DFT results

r²SCAN predicts that Al impurity at the Σ9 (221)[1-10] symmetric tilt grain boundary in body-centered cubic Mo (solute concentration at the boundary of 1 atom/0.89 nm²) (remark: not checked against measurements) has a free-surface segregation energy, ΔE_seg^FS, relative to substitutional solute in bulk Mo, for the lowest-energy site on either fracture surface (negative = segregation favored) of -1.00 eV.